formula, system, theory, remark, result
amorphous GeSe network, "reaction Ge-Ge + HF → Ge-F + H-Ge of one molecule with one Ge-Ge bond, at one 2.5 Å bond picked for a low product, with the attacked Ge bonded to 3 Se and 1 Ge, and the leaving Ge to 4 Ge at angles of 82°, 107° and 112° to the bond, at the transition state", r²SCAN+rVV10, a learned potential made the glass, attacked-Ge Bader charge 1.10 e; QTAIM charge of the leaving Ge atom -0.10 e; AIM charge on the fluorine atom from the reactant molecule -0.74 e; partial charge (Bader) on the transferred H 0.48 e
amorphous GeS2, "reaction Ge-S + H2 → Ge-H + H-S of one molecule with one Ge-S bond, at one 2.14 Å bond picked for a low product, with the attacked Ge bonded to 3 S, and the leaving S to 2 Ge at an angle of 104° to the bond, in the product", r²SCAN+rVV10, a learned potential made the glass; the attacked bond doesn't fully break, attacked-Ge Bader charge 1.36 e; QTAIM charge of the leaving S atom -0.37 e; Bader charge on the attacking H atom of the molecule -0.21 e; partial charge (Bader) on the transferred H 0.11 e